compound & case & method & result \\
\hline
first transition state of Zr-O bond breaking in the aqueous etching of ZrO$_2$ by H$_3$PO$_4$ (modeled with the ZrF$_3$-OZr(OH)$_3$ cluster) & 3 further explicit waters, etchant at 1 mol/L, a path on which the metal first binds the new group; at this point: Zr-O forms & ωB97M-V/SMD//B3LYP-D4 & Wiberg bond index of the Zr–O bond to the leaving group 0.97; charge of the central Zr in Knizia's intrinsic atomic orbital scheme 1.89 e; IAO partial charge of the leaving oxygen atom -0.79 e; Wiberg bond index (WBI) for the incipient Zr–O bond 0.08 \\
fourth transition state in the aqueous cleavage of the Zr-O bond of ZrF3-OZr(OH)3 (a cluster model of ZrO2) by H2O2 (keeping its O-O bond) & 3 further explicit waters, etchant at 1 mol/L, a path on which the metal first binds the new group; at this point: 2 H transfers & ωB97M-V/SMD//B3LYP-D4 & Wiberg bond index of the Zr–O bond to the leaving group 0.34; charge of the central Zr in Knizia's intrinsic atomic orbital scheme 1.87 e; IAO partial charge of the leaving oxygen atom -0.77 e \\